| Compound | Space group | Method | Remark | Result |
|---|---|---|---|---|
| Mg2GeSiN4 | Pc | hybrid DFT (HSE06) | - | strongest Raman line above 50 cm⁻¹ in HSE06 617 cm⁻¹; scattering efficiency of the strongest Raman line above 50 cm⁻¹ in HSE06 46.3 10⁻⁹ per cm and steradian; scattering efficiency of all the Raman lines above 50 cm⁻¹, longitudinal ones aside, in HSE06 171.7 10⁻⁹ per cm and steradian; share of the strongest Raman line in the spectrum's area, in HSE06 27 %; highest vibration at Γ, without the longitudinal shift, in HSE06 907 cm⁻¹ |
| Pr₂O₂S (praseodymium oxysulfide) | P-3m1 | hybrid DFT (HSE06) | with a line 71% as strong at 108 cm⁻¹ | strongest Raman line above 50 cm⁻¹ in HSE06 399 cm⁻¹ |
| Ag₂AlBSe₄ | I-4 | hybrid DFT (HSE06) | - | strongest Raman line above 50 cm⁻¹ in HSE06 183 cm⁻¹; scattering efficiency of the strongest Raman line above 50 cm⁻¹ in HSE06 563.3 10⁻⁹ per cm and steradian; scattering efficiency of all the Raman lines above 50 cm⁻¹, longitudinal ones aside, in HSE06 1771.4 10⁻⁹ per cm and steradian; share of the strongest Raman line in the spectrum's area, in HSE06 32 %; highest vibration at Γ, without the longitudinal shift, in HSE06 564 cm⁻¹ |
| ScAl₃N₄ | Cm | hybrid DFT (HSE06) | - | strongest Raman line above 50 cm⁻¹ in HSE06 639 cm⁻¹; scattering efficiency of the strongest Raman line above 50 cm⁻¹ in HSE06 49.0 10⁻⁹ per cm and steradian; scattering efficiency of all the Raman lines above 50 cm⁻¹, longitudinal ones aside, in HSE06 208.8 10⁻⁹ per cm and steradian; share of the strongest Raman line in the spectrum's area, in HSE06 23 %; highest vibration at Γ, without the longitudinal shift, in HSE06 759 cm⁻¹ |
| Zn₃BeSe₄ | P-43m | hybrid DFT (HSE06) | - | strongest Raman line above 50 cm⁻¹ in HSE06 99 cm⁻¹; scattering efficiency of the strongest Raman line above 50 cm⁻¹ in HSE06 259.9 10⁻⁹ per cm and steradian; scattering efficiency of all the Raman lines above 50 cm⁻¹, longitudinal ones aside, in HSE06 464.3 10⁻⁹ per cm and steradian; share of the strongest Raman line in the spectrum's area, in HSE06 56 %; highest vibration at Γ, without the longitudinal shift, in HSE06 454 cm⁻¹ |
| SrFeSbO₅ | C2/c | hybrid DFT (HSE06) | - | strongest Raman line above 50 cm⁻¹ in HSE06 499 cm⁻¹; scattering efficiency of the strongest Raman line above 50 cm⁻¹ in HSE06 87.4 10⁻⁹ per cm and steradian; scattering efficiency of all the Raman lines above 50 cm⁻¹, longitudinal ones aside, in HSE06 407.8 10⁻⁹ per cm and steradian; share of the strongest Raman line in the spectrum's area, in HSE06 21 %; highest vibration at Γ, without the longitudinal shift, in HSE06 827 cm⁻¹ |